First-principles data

[HSE06 at r²SCAN's lattice] diamond cubic Si (space group Fd-3m), substitutional B impurity neighboring the vacancy, charge +1, C3v symmetry: average distance between the defect B and its 3 neighbouring Si atoms in a supercell of 64 lattice sites sampled at a single k-point = 2.046 Å